With r2SCAN+rVV10//rev-vdW-DF2, we obtain for CCHCC(ads) → CHCC(ads) + C(ads) on Ru(0001) (remark: not checked against measurements) a ΔE of reaction with adsorbates at infinite separation of -0.23 eV.

With optB88-vdW//rev-vdW-DF2, we obtain for the reaction Mo(CH2CHCH2)Cp(CO)2* → Mo(cyclo[CCHCHCHCH])(CH2CHCH2)(CO)2* + H* on Mo(321) (remark: this method puts whole depositions too far uphill) a ΔE of reaction with adsorbates at infinite separation of -0.84 eV.

With rev-vdW-DF2//r2SCAN+rVV10, we obtain for the reaction [C6H4N3]* + HfCp(NMe2)3 → NMe2* + [C6H4N3]Hf(C5H5)(NMe2)2 (HfCp(NMe2)3 = (cyclopentadienyl)tris(dimethylamido)hafnium) at a full inhibitor layer of benzotriazole (bound by benzotriazole + OH* → C6H4N3* + H2O; 2.1 per nm²), less one molecule per cell, on a-SiO2 (4.1 OH/nm²) (1.45 nm² periodic slab model) (remark: not checked against measurements; one patch of a glass that a learned potential made; the reference layer relaxed to a lower form; the slab has a lower form) a reaction energy from the separated reactants to the adsorbed products of -1.27 eV and a reaction energy between isolated reactants and isolated products of -0.36 eV.